DFT results

Formula	Case	Theory	Remark	Result
Ru(0001) (clean surface)	reaction Hf(MeCp)2Me(OMe) → C14H19HfO* + H* (by C-H scission; Hf(MeCp)2Me(OMe) = methoxo(methyl)bis(methylcyclopentadienyl)hafnium) at a full inhibitor layer of butanethiol (bound by BuSH → C4H9S* + ½ H2; 5.7 per nm²), less one molecule per cell,, 1.57 nm² cell	optB88-vdW//r2SCAN+rVV10	not checked against measurements; an unconfirmed saddle	E_TS − E(separated reactants) 1.16 eV; surface reaction barrier starting from the adsorbed state 2.17 eV; shift of the transition-state energy by the inhibitor, inhibited less uninhibited surface, each at its best site 2.74 eV
SiOCH model surface of methylated a-SiO₂ (2.8 Si-CH₃/nm², 1.4 OH/nm²)	reaction Ru(chd)(CO)3 → Ru(chd)(CO)2* + CO (Ru(chd)(CO)3 = tricarbonyl(1,3-cyclohexadiene)ruthenium) at a full inhibitor layer of (dimethylamino)trimethylsilane (bound by SiMe3(NMe2) + H* → SiC3H9* + C2H7N; 0.7 per nm²), 1.45 nm² cell	HSE06-D3(BJ)//r2SCAN+rVV10	not checked against measurements; one patch of a glass that a learned potential made; the slab may have a lower form	E_TS − E(separated reactants) 1.04 eV; surface reaction barrier starting from the adsorbed state 1.73 eV; shift of the transition-state energy by the inhibitor, inhibited less uninhibited surface, each at its best site 0.11 eV
vitreous Al₂O₃	reaction Al-O + H2 → Al-H + H-O of one molecule with one Al-O bond, at one 1.72 Å bond picked for a low transition state, with the attacked Al bonded to 4 O, and the leaving O to 3 Al at angles of 127° and 148° to the bond	r2SCAN on r2SCAN+rVV10 geometries	barely checked against measurements; a learned potential made the glass; other bonds change too; probably about 0.2 eV too low, to judge by coupled cluster on molecules; the search is unsure in glasses with a metal; the attacked bond doesn't fully break; includes a lasting rearrangement of the glass; a higher saddle may lie on the way	energy of the transition state with respect to the separated reactants (free molecule and glass) 1.12 eV
non-crystalline Si₃N₄ with 4.3 surface NH₂ and 4.3 surface NH per square nanometer	reaction N-H* + HfCl4 → N-HfCl3* + HCl at a full inhibitor layer of benzoic acid (bound by PhCOOH + NH2* → C7H5O2* + NH3; 4.3 per nm²), 1.16 nm² cell	r2SCAN+rVV10	not checked against measurements; from a constrained structure, not a true saddle; its edge-sharing tetrahedra may be unusually reactive; one patch of a glass that a learned potential made; the slab has a lower form	E_TS − E(separated reactants) 2.72 eV; surface reaction barrier starting from the adsorbed state 3.12 eV; shift of the transition-state energy by the inhibitor, inhibited less uninhibited surface, each at its best site 4.01 eV
W(110) (clean surface)	reaction [C5H13O2Si]* + Ru(tmm)(CO)3 → [C5H13O2Si]Ru(tmm)(CO)2* + CO (Ru(tmm)(CO)3 = tricarbonyl(trimethylenemethane)ruthenium) at a full inhibitor layer of trimethoxy(propyl)silane (bound by Si(nPr)(OMe)3 → SiC5H13O2* + CH2O* + ½ H2; 2.0 per nm²), 1.48 nm² cell	optB88-vdW//r2SCAN+rVV10	not checked against measurements; an unconfirmed saddle	E_TS − E(separated reactants) 0.99 eV; surface reaction barrier starting from the adsorbed state 1.84 eV
hydroxylated monoclinic ZrO₂ (1̄11) surface with a bridging OH density of 4.5 nm⁻²	reaction Ru(tmm)(CO)3 → Ru(tmm)(CO)2* + CO (Ru(tmm)(CO)3 = tricarbonyl(trimethylenemethane)ruthenium) at a full inhibitor layer of trimethoxy(propyl)silane (bound by Si(nPr)(OMe)3 + H* → SiC5H13O2* + CH4O; 2.3 per nm²), less one molecule per cell,, 1.33 nm² cell	HSE06-D3(BJ)//r2SCAN+rVV10	not checked against measurements	E_TS − E(separated reactants) 0.72 eV; surface reaction barrier starting from the adsorbed state 1.89 eV; shift of the transition-state energy by the inhibitor, inhibited less uninhibited surface, each at its best site 0.01 eV; reaction energy to the adsorbed products, relative to the separated reactants 0.64 eV; reaction energy including product desorption, relative to the separated reactants 0.65 eV
amorphous HfO₂ film surface with an areal OH density of 6.7/nm²	reaction HfCl4 → HfCl3* + Cl* at a full inhibitor layer of butanethiol (bound by BuSH + OH* → C4H9S* + H2O; 3.3 per nm²), 1.19 nm² cell	rev-vdW-DF2//r2SCAN+rVV10	not checked against measurements; an unconfirmed saddle; one patch of a glass that a learned potential made	E_TS − E(separated reactants) -0.59 eV; surface reaction barrier starting from the adsorbed state 0.64 eV; shift of the transition-state energy by the inhibitor, inhibited less uninhibited surface, each at its best site 1.17 eV
TiN(111), with a full layer of O in the places of the next N, and H on one O in three, carrying the product of O-H* + RuO4 → O* and (RuO4·H)*	reaction RuO3(OH)* + H2 → (RuO3(OH)·H2)* (with its H-H bond parted), 0.93 nm² cell	r2SCAN+rVV10	not checked against measurements; other bonds change too; the path was followed in a higher electronic state; the reference surface relaxed to a lower form	E_TS − E(separated reactants) 0.57 eV
Si(100)-(2×1) with two H per dimer, one on each dimer atom	reaction Si-H* + Hf(NMe2)4 → Si-NMe2* + HfH(NMe2)3 (Hf(NMe2)4 = tetrakis(dimethylamido)hafnium) at a full inhibitor layer of butylphosphonic acid (bound by BuPO3H2 + H* → PC4H10O3* + H2; 5.1 per nm²), 1.18 nm² cell	r2SCAN+rVV10	not checked against measurements; a surface atom is drawn up, over an unknown barrier; from a constrained structure, not a true saddle; other bonds change too	E_TS − E(separated reactants) 5.31 eV; surface reaction barrier starting from the adsorbed state 6.05 eV
Cu(111) (clean surface)	reaction TaCl5 → TaCl4* + Cl* at a full inhibitor layer of butanethiol (bound by BuSH → C4H9S* + ½ H2; 6.1 per nm²), less one molecule per cell,, 1.48 nm² cell	r2SCAN+rVV10	not checked against measurements	E_TS − E(separated reactants) 0.18 eV; surface reaction barrier starting from the adsorbed state 0.93 eV; shift of the transition-state energy by the inhibitor, inhibited less uninhibited surface, each at its best site 1.59 eV; reaction energy to the adsorbed products, relative to the separated reactants 0.15 eV
Mo(110) (clean surface)	reaction MoCl5 → MoCl4* + Cl* at a full inhibitor layer of aniline (bound by aniline → C6H6N* + ½ H2; 2.6 per nm²), 1.54 nm² cell	r2SCAN+rVV10	not checked against measurements; from a constrained structure, not a true saddle; the inhibitors move aside, over an unknown barrier; the top may be a constrained point on the way into the layer	E_TS − E(separated reactants) 0.11 eV
hydrogenated silicon nitride glass (SiN:H, H atomic fraction 20%) represented by Si₄₄N₆₂H₂₆	reaction Si-N + NH3 → Si-NH2 + H-N of one molecule with one Si-N bond, mean over 3 typical bonds	r2SCAN on r2SCAN+rVV10 geometries	barely checked against measurements; the glass is a bond-switching model; probably about 0.2 eV too low, to judge by coupled cluster on molecules; at some sites the attacked bond doesn't fully break	energy of the transition state with respect to the separated reactants (free molecule and glass) 3.64 eV; reaction barrier measured from the molecule's most stable state beside the bond 3.19 eV